Simulation summary

Zr8CN2 (C2/m), (010) surface, 3.8 Å film by MS-B86bl -> DOS within ~0.2 eV of E<sub>F</sub> 1.306 states/eV per atom
Ta2Nb2Mn (I4/mmm), Ti substituting for Ta, 1 in 10 by mBEEF -> DOS within ~0.4 eV of E<sub>F</sub> 0.880 states/eV per atom